DFT results

gaseous Ti(vinyl)4⁻ (doublet, anion of: tetravinyltitanium) was studied in ωB97X-D3(BJ), where its Ti(center)–C(ligand) distance equals 2.147 angstrom, its smallest angle between two Ti–C bonds at the same Ti atom equals 104 degrees and its largest C–Ti–C bond angle equals 113 degrees.
gaseous TiCpH⁻ (quartet, anion of: (cyclopentadienyl)hydridotitanium) was studied in ωB97X-D3(BJ) (remark: a ground state's spin is unsure; more diffuse functions might bind the anion more), where its Ti(center)–C(ligand) distance equals 2.361 angstrom, its Ti(center)–H(ligand) distance equals 1.921 angstrom and its angle at Ti between the Cp ring center and H equals 180 degrees.
Within ωB97X-D3(BJ), the gas-phase reaction TiCl4 + Si(CH3)(OSiH3)3 → Ti(CH3)Cl3 + SiCl(OSiH3)3 (second reactant: a molecular model of a methyl; surface modeled: a low-k organosilicate) is found to have a r(Ti–C) for the bond formed in the first product of 2.01 angstrom, a Mayer bond order (MBO) of the newly formed Ti–C bond in the first product of 1.20, a Hirshfeld charge q(Ti) in the first product of 0.45 e, a r(Si–Cl) for the bond formed in the second product of 2.06 angstrom, a Mayer's bond order for the new silicon-chlorine bond in the second-listed product of 1.12 and a reaction-site Si charge in product 2 (Hirshfeld partitioning) of 0.57 e.
Within ωB97X-D3(BJ), the gas-phase silylation TiCpCl3 + SiH4 → Ti(SiH3)Cl3 + CpH is found to have a first reactant's reacting Ti–C bond length of 2.32 angstrom, a MBO of the reacting Ti–C bond in reactant 1 of 2.13, a first reactant's Hirshfeld charge on titanium of 0.35 e, a H–Si bond length (reacting bond, second reactant) of 1.48 angstrom and a BO_Mayer(H–Si) of the reacting bond in reactant 2 of 0.96.
gaseous TiEt (name: ethyltitanium) was studied in ωB97X-D3(BJ), where its Ti(center)–C(ligand) distance equals 2.131 angstrom.
the activated complex through which Ti(CH3)Cl3 and SiH2Cl2 exchange ligands in the gas phase to form TiCl4 and SiH2ClCH3 (singlet PES) was studied in ωB97X-D3(BJ), where its distance between the Ti and C atoms of the bond being broken equals 2.34 angstrom, its MBO(Ti–C) for the breaking bond equals 0.50, its distance between the Si and Cl atoms of the bond being broken equals 2.21 angstrom, its MBO(Si–Cl) for the breaking bond equals 0.79, its forming Ti–Cl bond length equals 2.49 angstrom and its Mayer bond order of the incipient Ti···Cl bond equals 0.53.
Within ωB97X-D3(BJ), TiCl4 + Al(CH3)3 → Ti(CH3)Cl3 + Al(CH3)2Cl (gas-phase ligand exchange) is found to have a r(Ti–C) for the bond formed in the first product of 2.01 angstrom, a Mayer bond order (MBO) of the newly formed Ti–C bond in the first product of 1.20, a Hirshfeld charge q(Ti) in the first product of 0.45 e, a r(Al–Cl) for the bond formed in the second product of 2.11 angstrom, a Mayer's bond order for the new aluminum-chlorine bond in the second-listed product of 1.14 and a Hirshfeld charge at the Al center of the second product of 0.58 e.
Within ωB97X-D3(BJ), the gas-phase ligand exchange Ti(CH3)Cl3 + Al(CH3)3 → Ti(CH3)2Cl2 + Al(CH3)2Cl is found to have a r(Ti–C) for the bond formed in the first product of 2.03 angstrom, a Mayer bond order (MBO) of the newly formed Ti–C bond in the first product of 1.16, a Hirshfeld charge q(Ti) in the first product of 0.48 e, a r(Al–Cl) for the bond formed in the second product of 2.11 angstrom, a Mayer's bond order for the new aluminum-chlorine bond in the second-listed product of 1.14 and a Hirshfeld charge at the Al center of the second product of 0.58 e.
Ti(CH3)Cl3 + AlH3 → TiHCl3 + AlH2(CH3) (gas-phase ligand exchange) was studied in ωB97X-D3(BJ), where its first reactant's reacting Ti–C bond length equals 2.01 angstrom, its MBO of the reacting Ti–C bond in reactant 1 equals 1.20, its first reactant's Hirshfeld charge on titanium equals 0.45 e, its Al–H bond length (reacting bond, second reactant) equals 1.59 angstrom, its BO_Mayer(Al–H) of the reacting bond in reactant 2 equals 0.95 and its Hirshfeld partial charge on the Al atom of the second reactant equals 0.49 e.